Calculated properties

Compound & Symmetry & Method & ΔEf [eV/atom] \\
\hline
HfPu2Rb3Te6 & #12 & r2SCAN+rVV10 & -1.33 \\
HfMn9Zr2 & #156 & DFT-r2SCAN & -0.10 \\